First-principles data

hexagonal SiC (carborundum) (space group P6̄m2, No. 187) by DFT-PBEsol (remark: doubtful: it includes the strain energy of another functional's geometry) -> relative energy E_rel (reference: P63mc structure) 1236 meV/atom